{"compound": "Si-N bond-breaking reaction in wet etching of silicon nitride by aqueous HF plus H₃O⁺ (cluster model Si(NHSiH₃)₃-NH₂)", "system": "3 further explicit waters, etchant at 1 mol/L, its parts already together, associative path", "method": "ωB97M-V/C-PCM//B3LYP-D4", "remark": "this method missed its lab check", "G_rel of the reactant complex (RC) at 25 °C, with the infinitely separated reactants set to zero [kJ/mol]": -38.6, "Gibbs energy change at 25 °C on going from the separated reactants to transition state 1 (Si-F formation accompanied by 2 H transfers) [kJ/mol]": -5.5, "G_rel of the 1st intermediate (adduct, T = 25 °C, referenced to separated reactants) [kJ/mol]": -54.3, "free energy of the hydrogen-transfer transition state TS2 with respect to the isolated reactants at 25 °C [kJ/mol]": -52.9, "Gibbs free energy change from the separated reactants to the second intermediate, an adduct, at 25 °C [kJ/mol]": -84.4, "Gibbs energy ΔG of the Si–N bond-breaking transition state TS3 at 25 °C referenced to infinitely separated reactants [kJ/mol]": -50.2}
{"compound": "aqueous cleavage of the Si-C bond of Si(OH)3-CH2Cl (a cluster model of a low-k film, as made or after a plasma) by water", "system": "3 further explicit waters, in pure water, associative path", "method": "r²SCAN-D4/SMD//B3LYP-D4", "remark": "this method missed its lab check", "G_rel of the reactant complex (RC) at 25 °C, with the infinitely separated reactants set to zero [kJ/mol]": 4.0, "free energy of the adduct intermediate relative to the isolated reactants at 25 °C [kJ/mol]": 51.7, "Gibbs free energy change from the separate reactants to transition state 2 (Si–C bond rupture with 2 H transfers) at 25 °C [kJ/mol]": 155.4, "ΔG of the product complex vs. separated reactants (25 °C) [kJ/mol]": -92.9}